DFT results

Within r2SCAN, Pd8In2Te (P4/mmm, no. 123) is found to have a CIELAB lightness L* of 85, a CIELAB a* of 1, a b* (CIELAB color) of 6 and a colour coordinate C* (CIELAB) of 6.
Zr3Ni8Pt (R3m, no. 160) was studied in r2SCAN, where its CIELAB lightness L* equals 82, its CIELAB a* equals 2, its b* (CIELAB color) equals 6 and its colour coordinate C* (CIELAB) equals 6.
Within r2SCAN, Y6GaSe3S2 (C2/m, no. 12) is found to have a CIELAB lightness L* of 62, a CIELAB a* of 5, a b* (CIELAB color) of 5 and a colour coordinate C* (CIELAB) of 7.
Within r2SCAN, Hf2V3Ga (R-3m, no. 166) is found to have a CIELAB lightness L* of 78, a CIELAB a* of 1, a b* (CIELAB color) of 1 and a colour coordinate C* (CIELAB) of 2.
Within r2SCAN, VCoNi2 (I-4m2, no. 119) is found to have a CIELAB lightness L* of 85, a CIELAB a* of 1, a b* (CIELAB color) of -5 and a colour coordinate C* (CIELAB) of 5.
Within r2SCAN, FeNiP (P4/nmm, no. 129) is found to have a CIELAB lightness L* of 77, a CIELAB a* of 2, a b* (CIELAB color) of 3 and a colour coordinate C* (CIELAB) of 3.
La4Ni2Cu5 (P2/m, no. 10) was studied in r2SCAN, where its CIELAB lightness L* equals 80, its CIELAB a* equals 0.00, its b* (CIELAB color) equals 5 and its colour coordinate C* (CIELAB) equals 5.
CaGaAl (Pnma, no. 62) was studied in r2SCAN, where its CIELAB lightness L* equals 81, its CIELAB a* equals -2, its b* (CIELAB color) equals -4 and its colour coordinate C* (CIELAB) equals 4.
Within r2SCAN, Ca2Mg5Ag5 (Pmmm, no. 47) is found to have a CIELAB lightness L* of 90, a CIELAB a* of 2, a b* (CIELAB color) of 5 and a colour coordinate C* (CIELAB) of 5.
CaMgAuGa (C2/m, no. 12) was studied in r2SCAN, where its CIELAB lightness L* equals 81, its CIELAB a* equals 2, its b* (CIELAB color) equals 2 and its colour coordinate C* (CIELAB) equals 3.
Within r2SCAN, Ba2Au4Zn3Ge (P-4m2, no. 115) is found to have a CIELAB lightness L* of 86, a CIELAB a* of 3, a b* (CIELAB color) of -1 and a colour coordinate C* (CIELAB) of 3.
Within r2SCAN+rVV10, AgMgSn2Te4 (P2/m, no. 10) is found to have a CIELAB lightness L* of 73, a CIELAB a* of 6, a b* (CIELAB color) of -7 and a colour coordinate C* (CIELAB) of 9.